Computed values

crystal, space group, functional, bulk elastic modulus [GPa]
Fe4P7O24, P-1, r²SCAN+U, 85